Computed values

Formula & Symmetry & Case & Theory & Remark & Result \\
\hline
Y3NbRu4 & P4/mmm & Ir substituting for Ru (8-fold site), 1 in 16 & r²SCAN+rVV10 & - & density of electronic states g(E) within roughly 0.4 eV on either side of the Fermi level 0.439 states/eV per atom \\
GaAlSb2 (gallium aluminum antimonide) & P-4m2, #115 & neutral vacancy on the Sb sublattice (next to 2 Al and 2 Ga), 48-atom cell, from the pure elements & vdW-DF-cx & doubtful: it includes the strain energy of another functional's geometry & defect formation enthalpy ΔH_f 3.00 eV \\
Mg3Ag2Al7 & R-3m & neutral Al-on-Ag antisite, 48-atom cell & TM & - & density of electronic states g(E) within roughly 0.4 eV on either side of the Fermi level 0.353 states/eV per atom \\
NbWPd2Si2 (niobium tungsten palladium silicide) & P21/m, #11 & (010) surface plane, 7.4 Å film & DFT-PBEsol & - & surface energy γ 2.48 J/m² \\
Ga2InB2Sb5 & R3m, #160 & (11-20) surface plane, 8.2 Å film & optPBE-vdW & doubtful: it includes the strain energy of another functional's geometry & surface energy γ 0.35 J/m² \\
Pb4Mg4TeS3Se4 & P1, #1 & - & DFT-r2SCAN & - & volume per atom 24.6 Å³ per atom \\
ZrIr5 & P2/m & - & DFT-PBEsol & - & volume per atom 14.9 Å³ per atom \\
Rb4SSe & R-3m, #166 & Ba substitutional on Rb (10-fold site), 1 in 16 & r²SCAN+D3(BJ)-ATM & doubtful: the moment doesn't fit the electron count, so bands are partly filled on this k-mesh & total spin magnetic moment of the cell 0.750 Bohr magnetons; largest single-site spin moment (m_max) 0.046 Bohr magnetons \\